DFT results

When lithium bromide (space group Fm-3m, No. 225) (lattice parameters set to LiCl values) is calculated with HSE06@PBE, the computed VBM–CBM gap is 6.9 eV. Experimentally, unstrained LiBr (rock salt, Fm-3m) has a band gap of 7.6 eV (mostly low-temperature values).
When AuBiF₄ (space group Cmmm, No. 65) is calculated with HSE06@PBE, the computed VBM–CBM gap is 2.0 eV.
When Fe₂ZrSi₂ (space group I4/mmm, No. 139) (-1.2% isotropic strain within the (001) plane) is calculated with GGA-PBEsol, the (001) out-of-plane strain is 1.294 %.
When ordered PbGe₀.₅Sn₀.₅ (space group P3m1, No. 156) is calculated with GGA-PBE, the volume per atom is 37 Å³/atom.
We ran GGA-PBEsol on CSiGe2 (space group R3m) (remark: doubtful: it includes the strain energy of another functional's geometry) and found that its formation enthalpy is 0.5 eV atom⁻¹.
We ran PET-MAD-S 1.6 (machine-learned potential) on ordered LaAg₂Mg₀.₅Cd₀.₅ (space group P4/mmm, No. 123) and found that its G_Hill is 3.71 GPa, its VRH-averaged elastic modulus E is 10.91 GPa, its C11 is 63.44 GPa, its C12 is 58.09 GPa, its C13 is 54.51 GPa and its C33 is 68.51 GPa.
When VPtS₄ (space group P2/m, No. 10) (pressure: 6 GPa) is calculated with PET-OMat-S (machine-learned potential), the volume per atom is 17 Å³/atom.
We ran HSE06@PBE on GeHf₃O₈ (space group Pmmm, No. 47) and found that its computed VBM–CBM gap is 3.1 eV.
We ran GGA-PBE on YScAlN₃ (space group P3m1, No. 156) (+0.5% isotropic strain within the (0001) plane) and found that its total energy per atom referenced to zero strain is 0.753 meV per atom and its average in-plane stress (tensile positive) is 2.148 GPa.
We ran GGA-PBE on MgEu (space group Pm-3m) (-1% uniaxial strain along [001]) and found that its magnetic moment is 3.6 μ_B/atom.
When Pb₂GaNbO₆ (space group P4/mmm, No. 123) is calculated with SCAN, the harmonic mean of the directional hole effective masses is 0.489 m0.
We ran GGA-PBE on Sn₂PbSiO₈ (space group C2, No. 5) and found that its density is 5.876 g/cm^3, its mean nearest-neighbour distance is 1.911 angstrom, its a is 5.949 angstrom, its b-axis length is 5.914 angstrom, its cell length c is 9.651 angstrom and its lattice angle β of the conventional cell is 91.02 deg.
We ran GGA-PBEsol on Cu₇Zn (space group P2/m, No. 10) and found that its min. Zn–1NN distance is 2.538 angstrom and its d_max from Zn to its first coordination shell is 2.559 angstrom.
When a sheet of SnZrS4 is calculated with GGA-PBEsol (remark: doubtful: the gap is so narrow that the bands may be inverted), the electron effective mass m* is 0.37 m0.
We ran HSEsol on MoVP₂I₂ (space group P-6m2, No. 187) (remark: doubtful) and found that its magnetic moment is 0.5 μ_B/atom.
We ran PET-MAD-S 1.6 (machine-learned potential) on K₂ClF (space group P4/mmm, No. 123) and found that its formation enthalpy is -2.5 eV atom⁻¹.